{"formula": "amorphous GaZnO_x (Ga/Zn = 5/1)", "case": "O atom (bonded to 3 Ga; 2.48 Å from the defect) at an O vacancy (charge +2; the missing O was bonded to 3 Ga; nearest metals Ga at 1.8 Å, Ga at 2.0 Å, Ga at 2.4 Å, Ga at 3.2 Å and Ga at 3.2 Å)", "xc": "HSE06 on r2SCAN geometries", "remark": "such values missed their lab check; a learned potential made the glass", "¹⁷O quadrupolar coupling constant C_Q [MHz]": 6.44}